Simulation summary

1. NbO2F (space group Cc): rVV10 mean distance from the Nb site to its 4 nearest neighbours 1.929 Å
2. Ni2NbPO7 (space group Cm): HSE06 (remark: not the ground state) mean distance from the Nb site to its 4 nearest neighbours 1.858 Å